Calculated properties

Task: estimate the DFT-HSE06 result for CdS (P42/mnm).
Answer: calculated band gap 2.33 eV
Experimentally, CdS (P63mc) has a band gap of 2.42 eV (bulk).

Task: estimate the DFT-r2SCAN result for HgBe₃Te₄ (P6₃mc, hexagonal).
Answer: bulk modulus 53 GPa

Q: What does DFT-r2SCAN give for TiBe₃ (P6₃/mmc, hexagonal)?
A: The mean energy of a set of vacancies is 1.90 eV.

Task: estimate the DFT-r2SCAN result for Cu₂SiSe₃ (Cc, monoclinic).
Answer: density 5.26 g/cm³, energy above competing phases 17 meV/atom and cohesive energy 3.70 eV/atom
In the lab, it shows a density of 5.15 g/cm³ (β, monoclinic).